Computed values

Within G₀W₀@r2SCAN, hexagonal SbSi3N3 in P63mc is found to have a calculated G₀W₀ quasiparticle band gap of 2.82 eV.
cubic RaTe in Fm-3m was studied in G₀W₀@r2SCAN, where its calculated G₀W₀ quasiparticle band gap equals 3.28 eV.
Within G₀W₀@r2SCAN, Na3BO3 in R-3c is found to have a calculated G₀W₀ quasiparticle band gap of 5.95 eV.
Within G₀W₀@r2SCAN, tetragonal Cd7P2O4S6F4 in P-4 is found to have a calculated G₀W₀ quasiparticle band gap of 2.78 eV.
Within G₀W₀@r2SCAN, LiNbF6 in P-31c is found to have a calculated G₀W₀ quasiparticle band gap of 9.97 eV.
InGaSeS2 in P-3m1 was studied in G₀W₀@r2SCAN, where its calculated G₀W₀ quasiparticle band gap equals 2.23 eV.
tetragonal TlTcO4 in I41/a was studied in G₀W₀@r2SCAN, where its calculated G₀W₀ quasiparticle band gap equals 4.01 eV.
Within G₀W₀@r2SCAN, rhombohedral Ge5O(AsO4)6 in R-3 is found to have a calculated G₀W₀ quasiparticle band gap of 6.11 eV.
Within G₀W₀@r2SCAN, Zr2VW2ReO16 in P-1 is found to have a calculated G₀W₀ quasiparticle band gap of 2.42 eV.
Within G₀W₀@r2SCAN, orthorhombic PbTiSnO6 in Pca21 is found to have a calculated G₀W₀ quasiparticle band gap of 2.56 eV.
Within G₀W₀@r2SCAN, orthorhombic RbTaNb2O8 in Cmcm (atoms: as cut) is found to have a calculated G₀W₀ quasiparticle band gap of 4.70 eV.
Within G₀W₀@r2SCAN, orthorhombic K2SrO2 in Pbcn is found to have a calculated G₀W₀ quasiparticle band gap of 3.96 eV.
tetragonal BaSrBe4N4 in P4/mbm was studied in G₀W₀@r2SCAN, where its calculated G₀W₀ quasiparticle band gap equals 3.06 eV.
tetragonal FrLi2Al6Sb3Te6 in P-4m2 was studied in G₀W₀@r2SCAN, where its calculated G₀W₀ quasiparticle band gap equals 2.31 eV.
HgAs2O6 in P-31m was studied in G₀W₀@r2SCAN, where its calculated G₀W₀ quasiparticle band gap equals 3.13 eV.
Within G₀W₀@r2SCAN, rhombohedral NaLaTe2 in R-3m is found to have a calculated G₀W₀ quasiparticle band gap of 2.42 eV.
Within G₀W₀@r2SCAN, trigonal CdAs2O6 in P-31m is found to have a calculated G₀W₀ quasiparticle band gap of 4.92 eV.
tetragonal CsAl7Sb4As2Te2 in I-4m2 was studied in G₀W₀@r2SCAN, where its calculated G₀W₀ quasiparticle band gap equals 1.97 eV.
Within G₀W₀@r2SCAN, orthorhombic GaAsO4 in C2221 is found to have a calculated G₀W₀ quasiparticle band gap of 6.71 eV.
Within G₀W₀@r2SCAN, Ba3Ta2O8 in R-3m is found to have a calculated G₀W₀ quasiparticle band gap of 6.74 eV.
Cs3Li2SiSe2 in P-42m was studied in G₀W₀@r2SCAN, where its calculated G₀W₀ quasiparticle band gap equals 2.63 eV.
Within G₀W₀@r2SCAN, rhombohedral Ga2O3 in R-3m is found to have a calculated G₀W₀ quasiparticle band gap of 4.90 eV. In the lab, Ga2O3 (C2/m) shows a band gap of 4.8 eV.
Within G₀W₀@r2SCAN, orthorhombic InBrF2 in C2221 is found to have a calculated G₀W₀ quasiparticle band gap of 4.13 eV.
Within G₀W₀@r2SCAN, Cs2Ba2SrO4 in C2/m is found to have a calculated G₀W₀ quasiparticle band gap of 2.80 eV.
Within G₀W₀@r2SCAN, monoclinic PtBr2F2 in P21/c is found to have a calculated G₀W₀ quasiparticle band gap of 2.87 eV.
Within G₀W₀@r2SCAN, KBa2PCl2 in P63/mmc is found to have a calculated G₀W₀ quasiparticle band gap of 2.62 eV.
cubic Ba2AlTaO6 in Fm-3m was studied in G₀W₀@r2SCAN, where its calculated G₀W₀ quasiparticle band gap equals 5.74 eV.
Within G₀W₀@r2SCAN, orthorhombic Y3AlO6 in Cmc21 is found to have a calculated G₀W₀ quasiparticle band gap of 6.74 eV.
triclinic Ge8Se7S in P-1 was studied in G₀W₀@r2SCAN, where its calculated G₀W₀ quasiparticle band gap equals 1.63 eV.
monoclinic KPb5ScO12 in C2/m was studied in G₀W₀@r2SCAN, where its calculated G₀W₀ quasiparticle band gap equals 2.11 eV.
Within G₀W₀@r2SCAN, orthorhombic Li6TeS2 in Immm is found to have a calculated G₀W₀ quasiparticle band gap of 4.32 eV.
TiSnO2F4 in P-1 was studied in G₀W₀@r2SCAN, where its calculated G₀W₀ quasiparticle band gap equals 6.28 eV.